Simulation summary

(101) face of alpha-cristobalite SiO2 carrying 4.9 hydroxyls per square nanometre as single silanols, surface O atom (bonded to H and Si, and to Al of the adsorbate; 0.3 Å below the adsorbate-free surface's top heavy atom) beside intact adsorbed AlH3(NEtMe2), adsorbate coverage of 0.61 per nm²
functional: HSE06 ΔSCF on r²SCAN+rVV10 geometries
remark: its lab check passed, but had no case like this
O 1s core-level binding energy (CLBE, from the surface's pre-adsorption vacuum level, aligned to one measured peak): 538.88 eV
ΔEB(O 1s) relative to the substrate line: 0.93 eV